Computed values

Al7As7InP [Cm], at 8 GPa by DFT (PBEsol) => reciprocal of the direction-averaged inverse hole effective mass 0.291 m0
Cl2H4MnO2 [C2/m], uniaxially strained by +1.5% along [001] by r2SCAN meta-GGA (remark: not the ground state; doubtful) => reciprocal of the direction-averaged inverse hole effective mass 1.983 m0
AgF2H [P6_3/mmc], (0001)-plane biaxial strain: +2.4%, cell clamped out of plane by HISS (remark: doubtful) => reciprocal of the direction-averaged inverse hole effective mass 5.066 m0
C22H10Cl4N2 [P-1], at 1.5 GPa by DFT-LDA (remark: doubtful) => reciprocal of the direction-averaged inverse hole effective mass 2.224 m0
Mo3Se3S2Te [Cm] by GFN1-xTB (tight binding) (remark: doubtful: it relaxed to a cell whose proportions differ from the given one's by over 8%) => reciprocal of the direction-averaged inverse hole effective mass 0.476 m0, isotropic shear modulus μ (Hill approximation) 40.96 GPa, E_Hill 99.95 GPa, isotropic Poisson ratio (VRH) 0.220
MgS6Zn5 [C222] by mBJ => reciprocal of the direction-averaged inverse hole effective mass 0.604 m0, median optical transition energy E_med 7.865 eV
C4H4FN3O [P2_1/c] by r²SCAN+D3(BJ) => reciprocal of the direction-averaged inverse hole effective mass 2.752 m0
SrCdW2O8 [I-4] by DFT (PBEsol) (remark: doubtful) => reciprocal of the direction-averaged inverse hole effective mass 2.276 m0
Ba2BiK2Sb [P4mm] by r2SCAN meta-GGA (remark: doubtful) => reciprocal of the direction-averaged inverse hole effective mass 1.043 m0
Br4I2Sn3 [P-3m1], ε_biax = -1% in the (0001) plane by rev-vdW-DF2 => reciprocal of the direction-averaged inverse hole effective mass 1.163 m0, energy difference ΔE with respect to the unstrained lattice 0.694 meV atom⁻¹, average of the two in-plane principal stresses (tension taken as positive) -0.288 GPa
Al3Ga3N7Sc [Cm] by r2SCAN meta-GGA => reciprocal of the direction-averaged inverse hole effective mass 1.070 m0
LaNaO6Zr2 [R3] by DFT (PBEsol) => reciprocal of the direction-averaged inverse hole effective mass 3.501 m0
RbBeSb [P63/mmc] by DFT (PBEsol) => reciprocal of the direction-averaged inverse hole effective mass 0.272 m0, isotropic shear modulus μ (Hill approximation) 23.43 GPa, E_Hill 56.64 GPa, elastic stiffness constant C11 90.76 GPa, elastic stiffness constant C12 23.56 GPa
Cd3MgS10Zn6 [Pm] by r2SCAN meta-GGA => reciprocal of the direction-averaged inverse hole effective mass 0.575 m0
CaGa4O7 [C2/c], uniaxially strained by +2.4% along [100] by DFT (PBEsol) (remark: doubtful) => reciprocal of the direction-averaged inverse hole effective mass 1.643 m0
C2O6S2Sb2 [C2/c], at 6 GPa by rVV10 => reciprocal of the direction-averaged inverse hole effective mass 0.760 m0
half-Heusler PbPdZr by DFT-LDA => reciprocal of the direction-averaged inverse hole effective mass 0.501 m0
CaGe2O8Pb3 [C2], uniaxially strained by +1% along [010] by DFT (PBEsol) (remark: doubtful) => reciprocal of the direction-averaged inverse hole effective mass 1.175 m0
Sr2ZrTiO6 [P4/mmm] by DFT (PBEsol) (remark: doubtful) => reciprocal of the direction-averaged inverse hole effective mass 1.373 m0
Pb3MoO6 [C2/m] by r2SCAN meta-GGA => reciprocal of the direction-averaged inverse hole effective mass 0.576 m0
Hg4Mg2SSe5 [P1] by r2SCAN meta-GGA => reciprocal of the direction-averaged inverse hole effective mass 0.182 m0
CdGeSe4Zn [I-4], (001)-plane biaxial strain: -4.5%, cell clamped out of plane by r2SCAN meta-GGA (remark: doubtful) => reciprocal of the direction-averaged inverse hole effective mass 0.519 m0
AsBrSr2 [R-3m], constrained to the Sr2AsCl lattice by GLLB-SC => reciprocal of the direction-averaged inverse hole effective mass 0.788 m0
PoBiBr [P3m1] by optB88-vdW => reciprocal of the direction-averaged inverse hole effective mass 0.462 m0